Simulation summary

The etch step (*O)3SiCl + Cl2(g) → (*O)2SiCl2 + *OCl (Cl2 breaking the Si-O back bond) on a-SiO2 (4.1 OH/nm²) (Si site, reactant r(Si-O) = 1.61, 1.63, 1.64 Å and r(Si-Cl) = 2.01 Å, rupture of the 1.64 Å bond, A_cell = 1.45 nm²) was studied in HSE06-D3(BJ)//r2SCAN+rVV10 (remark: one patch of a glass that a learned potential made; one site of one small amorphous model; the surface is metastable, as it has a lower form), where its calculated energy gap Eg of the thin slab with its surface states prior to the reaction equals 7.05 eV, its highest occupied orbital energy of the initial slab on the absolute vacuum scale equals -8.64 eV, its lowest unoccupied level of the slab relative to the vacuum level before reaction equals -1.58 eV and its calculated energy gap Eg of the thin slab with its surface states after reaction, before product desorption equals 5.44 eV.
Within r2SCAN+rVV10, the etch step (*Si)SiF3 → *SiF + SiF2(g) (SiF2 leaving; once the site has reacted with 2 F2) on F/Si0.5Ge0.5(100)-(2×1) at a coverage of one F on each dimer atom (at the Si that starts bonded to F at 1.56, F at 1.58, F at 1.59 and Si at 2.34 Å, whose 1.59 Å bond breaks, whose 2.34 Å bond breaks, 1.22 nm² cell) (remark: its k-points omit Γ, so the gap may be too wide; one random arrangement of the alloy) is found to have a calculated energy gap Eg of the thin slab with its surface states prior to the reaction of 1.64 eV.
The etch step (*Si)2(*SiCl)Si• + CF4(g) → (*Si)2(*SiCl)SiF + CF3(g) (the dangling bond taking F from CF4) on Si(100)(2×1) with two Cl atoms per dimer (one on each Si) (A_cell = 1.18 nm²) was studied in HSE06-D3(BJ)//r2SCAN+rVV10 (remark: its k-points omit Γ, so the gap may be too wide), where its calculated energy gap Eg of the thin slab with its surface states prior to the reaction equals 1.48 eV, its highest occupied orbital energy of the initial slab on the absolute vacuum scale equals -6.32 eV, its lowest unoccupied level of the slab relative to the vacuum level before reaction equals -4.84 eV, its calculated HOMO–LUMO gap of the thin slab at the transition state, including surface states equals 0.70 eV, its calculated E_LUMO − E_HOMO of the reacted thin slab (surface states counted, any gas product removed) equals 1.95 eV and its E_HOMO of the reacted slab (E_vac = 0, any gas product removed) equals -6.61 eV.
Within r2SCAN+rVV10, the etch step *AlF + HF(g) → *AlF-F + H (on 1 N) (HF splitting its H-F bond) on AlN(0001), with three F for every four top Al atoms (at a site with one N that starts bonded to Al at 1.91, Al at 1.91, Al at 1.91 and Al at 1.91 Å, 1.00 nm² cell) (remark: one edge is a state of the slab's back; the polar slab has an unscreened field) is found to have a calculated energy gap Eg of the thin slab with its surface states prior to the reaction of 3.47 eV and a calculated energy gap Eg of the thin slab with its surface states after reaction, before product desorption of 3.47 eV.